According to hybrid DFT (HSE06), the Al-Sc pair (Al_Zr–Sc_Hf) in ordered Hf0.5Zr0.5O2 [Pc] (polar orthorhombic phase, Hf and Zr in alternate (001) planes, charge -1, spin 1/2, about C1 symmetry, nucleus: O with 1 Al at 1.98 Å, 1 Zr at 2.04 Å and 1 Hf at 2.13 Å, 2.5 Å from the atom with the most spin) (remark: this charge is never the stable one) has a smallest-magnitude principal value of the ¹⁷O hyperfine tensor of -3.00 MHz, a ¹⁷O HFC principal value Aii (second largest in magnitude) of -3.25 MHz, a ¹⁷O A-tensor eigenvalue of largest magnitude of -39.3 MHz and a core-polarisation term of the isotropic ¹⁷O HFCC of 9.94 MHz.
At the DD-r²SCAN level, the B-Mg pair (B_Si–Mg_Si) in 4H-silicon carbide (on the quasi-cubic site of Si and the quasi-cubic site of Si, net spin 2 μB at charge +1 and 3 μB at charge 0) (remark: the spin is unsure; a lower electronic state was found; from an extrapolated curve; such barriers missed their lab check, and real ones can be far lower) shows a classical activation energy for electron capture at charge +1, from the CC diagram of 2.01 eV.
At the G0W0@ωB97X-D3(BJ)//ωB97X-D3(BJ) level, gaseous ZnMe(nBu) (name: butyl(methyl)zinc) shows an electron binding energy of occupied level 1, numbered downward from the highest with degenerate levels taken together of 9.0 eV.
According to RPBE, diffusion of the O interstitial or interstitialcy along the Σ5 (210)[001] symmetric tilt grain boundary in rock-salt TiN (remark: not checked against measurements) has a defect segregation energy with respect to bulk TiN (negative = bound) of -5.00 eV.
At the HSE06 ΔSCF on r²SCAN geometries level, the Se-Te pair (Se_Si–Te_Si) in diamond cubic silicon [Fd-3m] (charge +2, atom: Se with 3 Si at 2.40 Å, part of the defect) (remark: such values missed their lab check, which had only other elements; one k-point can split like atoms by about 0.3 eV; less sure, as charge may have moved towards the hole) shows a Se 3d core-level binding energy shift relative to substitutional Se on the Si site in charge state 0 of 0.37 eV.
According to B3LYP-D4/C-PCM, the first intermediate in the aqueous cleavage of the Si-Si bond of Si(NH2)3-SiH3 (a cluster model of silicon-rich nitride) by OH⁻ (3 further explicit waters, etchant at 1 mol/L, associative path; at this point: adduct) has a Si–Si(leaving group) distance of 2.536 Å, a new-bond length d(Si–O) of 1.804 Å and an angle between the newly formed bond and the leaving-group bond of 176 deg.
At the r²SCAN ΔSCF on r²SCAN+rVV10 geometries level, a C atom (bonded to H and 2 C, and to Al of the surface) of intact adsorbed MgCp2 on amorphous Al2O3 with 7.2 F per nm² (coverage 0.90 per nm²) (remark: its lab check passed, but had no case like this; one small patch, and a learned potential made the glass; the surface is metastable, as it has a lower form; partly dissociated, with a bond stretched by over 18%; a bond of the surface opens) shows a C 1s BE (vs. E_vac of the adsorbate-free surface, one-point calibration to experiment) of 290.86 eV.
According to DFT (r2SCAN), an In atom (bonded to 5 O and 1 H; to 5 O without the defect; 2.24 Å from the defect) at an O vacancy holding one H (charge +1; as H on metal; the missing O was bonded to 3 In; nearest metals In at 2.0 Å, In at 2.0 Å, In at 2.2 Å, Zn at 3.3 Å and In at 3.6 Å) in amorphous In-Zn oxide (In:Zn = 5:1) (remark: such values missed their lab check, which had only other elements; a learned potential made the glass) has a QCC C_Q for In-115 of 376 MHz and a quadrupolar asymmetry parameter ηQ of 0.48.
According to binary-encounter-Bethe (BEB) theory on G0W0 levels//ωB97X-D3(BJ), gaseous PClBr2 (name: dibromochlorophosphine) (remark: not checked against measurements) has a total ionization cross section at an incident electron energy of 100 eV of 14.3 Å², a total ionization cross section at an incident electron energy of 200 eV of 10.6 Å², a total ionization cross section at an incident electron energy of 500 eV of 5.94 Å² and a total ionization cross section at an incident electron energy of 1000 eV of 3.53 Å².
At the PW6B95-D3(BJ)//ωB97X-D3(BJ) level, the abstraction reaction In(CH3)3 + NH2 → In(CH2)(CH3)2 + NH3 in the gas phase (remark: the same calculation in ωB97M-V missed its lab check on activation energies) shows a doublet TS enthalpy relative to isolated reactants (T = 298 K) of 16.5 kJ mol⁻¹.
At the RPBE level, CaO (quicklime) [Fm-3m] (in tension along [110], other stresses relaxed) shows a true stress σ at a tensile strain of 15% of 16.0 GPa.
According to HSE06//r²SCAN+rVV10, the reaction HF(g) → HF(surface, split or whole) on initially bare rutile SnO2(110), after adsorbing 0.8 HF per nm² (1.29 nm² cell) (remark: not checked against measurements; sensitive to the slab's thickness) has an avg. reaction energy, zero to current coverage of -2.00 eV.
At the DFT (LDA) level, a bilayer of GaSe-type GaInTe2 (Te-In-Ga-Te from the bottom) on GaSe-type GaInTe2 (Te-Ga-In-Te from the bottom) in AbbA AccA stacking (sites lettered from the bottom, anions in capitals) (remark: not checked against measurements) shows an E_rel vs. AbbA BaaB stacking of 87.61 meV per unit cell and a spacing of the atomic planes bounding the van der Waals gap of 4.046 Å.
At the r²SCAN+rVV10 with HSE06 band edges level, Ir incorporated on the Ga sublattice (Ir_Ga) in zinc-blende gallium antimonide (remark: an unsure finite-size correction) shows a no-phonon line energy for hole trapping by the defect in charge state -1 of 0.62 eV, a relaxation energy for hole capture in charge state -1 of 0.09 eV, a mean phonon energy Eph for capture of a hole by the -1 charge state of 18 meV, a lower bound on the Huang–Rhys factor S for hole capture in charge state -1 of 4.9, a classical barrier ΔEb for non-radiative hole capture in the -1 charge state of 0.77 eV and an emission linewidth at 300 K for hole capture by the -1 charge state of 0.16 eV.
At the LAK on r²SCAN geometries level, an O atom (bonded to 1 Ga and 2 Zn; 2.82 Å from the defect) at an O vacancy holding one H (charge -1; as H on metal; the missing O was bonded to 3 In; nearest metals In at 1.7 Å, In at 1.7 Å, In at 2.2 Å, Zn at 3.1 Å and Zn at 3.3 Å) in amorphous InGaZnO4 of low density (4.75 g/cm³) (remark: such values missed their lab check; a learned potential made the glass; it may ionize in a larger cell; metals trap two of the electrons, and in HSE06 such forms are almost never as stable as charge +1) shows a nuclear quadrupole coupling constant C_Q of ¹⁷O of 5.11 MHz.
At the r²SCAN-D4//ωB97X-D3(BJ) level, the gas-phase dissociative electron attachment e⁻ + PtHMe(cod) → PtMe(cod)⁻ (rearranged) + H (cod: 1,5-cyclooctadiene) (remark: not checked against measurements) shows a thermochemical threshold Eth(0 K) of 2.35 eV.
According to DFT (r2SCAN), an O atom (bonded to 2 In and 2 Zn; 3.20 Å from the defect) at an O vacancy with one H 4.1 Å away (charge -1; as H on metal; the missing O was bonded to 2 In and 2 Zn; the metals nearest to the vacant site are Zn at 1.6 Å, In at 1.8 Å, In at 2.5 Å, In at 3.1 Å and Zn at 3.3 Å) in amorphous indium zinc oxide with an atomic In:Zn ratio of 1:1 (remark: such values missed their lab check; a learned potential made the glass; metals trap two of the electrons, and in HSE06 such forms are almost never as stable as charge +1) has a nuclear quadrupole coupling constant C_Q of ¹⁷O of 1.62 MHz and a quadrupolar asymmetry parameter ηQ of 0.57.
At the DFT (r2SCAN) level, a Ga atom (bonded to 4 O; 3.96 Å from the defect) at an O vacancy (charge +2; the missing O was bonded to 3 Ga; nearest metals Ga at 1.7 Å, Ga at 2.1 Å, Ga at 2.8 Å, Ga at 3.1 Å and Ga at 3.6 Å) in amorphous Ga2O3 (remark: not checked against measurements; a learned potential made the glass; includes a lasting rearrangement of the glass; without the cell's charged background, about 0.2 eV higher per unit of positive charge; with the core hole its sign may differ) shows a Ga 1s XPS binding energy shift (initial-state approximation) referenced to the mean of all Ga sites in the defect-free film of 0.14 eV and an initial-state Ga 1s core-level binding energy shift relative to the same atom in the defect-free structure of 0.50 eV.
According to ωB97X-D3(BJ), gaseous Rh(NH2)Cl2 has a permanent dipole moment of 2.12 D.
According to r²SCAN+rVV10, the etch step (*P)2(*PCl)GaCl → the surface without it + GaCl(g) (GaCl leaving; once the site has reacted with 1 Cl2) on GaP(110) at zero adsorbate coverage (1.25 nm² cell) (remark: it's only for a move to another site; the saddle may be that of another motion) has a Bader charge on the reacting Ga atom in the transition state of 0.82 e.
According to HSE06 on r²SCAN geometries, an O atom (bonded to 2 In and 2 Zn; 3.86 Å from the defect) at interstitial H (charge -1; as H on metal; nearest metals Zn at 1.8 Å, In at 1.9 Å, In at 2.9 Å, In at 3.3 Å and In at 3.4 Å) in amorphous oxide with a metal composition of In:Ga:Zn = 10:1:1 (remark: such values missed their lab check; a learned potential made the glass; the structure isn't a minimum in HSE06; usually not the lowest form at this charge) has a nuclear quadrupole coupling constant C_Q of ¹⁷O of -2.42 MHz.
According to DD-PBE0 on r²SCAN geometries, Sn_i in amorphous Ta2O5 (charge +4, Fermi level at mid-gap, mean over cells' lowest sites) (remark: not checked against measurements; a learned potential made the glass) has a solution energy referenced to the isolated Sn atom of -4.24 eV.
According to optB88-vdW//rev-vdW-DF2, HfHCp(NH)Cl adsorbed on Hf/N-terminated HfN(100) (remark: the same calculation in rev-vdW-DF2 missed its lab check) has an E_form (ref. Hf(s), CH4(g), HCl(g), NH3(g), H2(g)) of -1.03 eV.
At the r²SCAN+rVV10 level, the band of the bend of CH bonded to two C and Ru (the 4th highest in wavenumber of 4 such; 6 modes per cell) at the reacting site before the step O-H* + O-Ru(C5H5)* → (O)2Ru* + CpH (earlier: RuCp2 binds at O-H and loses Cp as CpH) on a-SiO2 terminated by OH at an areal density of 4.1 nm⁻² (1.5 nm² cell) (remark: not checked against measurements; one small patch, and a learned potential made the glass) shows an IIR per cell (E ⊥ surface) of 4.3 km/mol.